[OFR2] Pd5Li2Sb (space group I4/mmm, #139) (remark: doubtful: it includes the strain energy of another functional's geometry): formation enthalpy = -0.4 eV per atom
[optB88-vdW] monoclinic LaTaO4 (space group P21/c) (remark: doubtful: it includes the strain energy of another functional's geometry): formation enthalpy = -3.6 eV per atom
[DFT (r2SCAN)] Sr3V2Se7 (space group I4/mmm): formation enthalpy = -1.4 eV per atom
[optB86b-vdW] Co4ZnGa3 (space group R-3m) (remark: doubtful: it includes the strain energy of another functional's geometry): formation enthalpy = -0.3 eV per atom
[PET-OMat-S (machine-learned potential)] PdPt3Si4 (space group P-1, #2): formation enthalpy = -0.6 eV per atom
[SevenNet-0 (machine-learned potential)] Ag2PF8 (space group C2/m, #12) (remark: doubtful: it includes the strain energy of another functional's geometry): formation enthalpy = -1.9 eV per atom
[AM05] PdAg2Cu3Sn6 (space group P3m1, #156): formation enthalpy = -0.1 eV per atom
[LAK] HfZr3S6Se2 (space group R-3m, #166) (remark: doubtful: it includes the strain energy of another functional's geometry): formation enthalpy = -1.7 eV per atom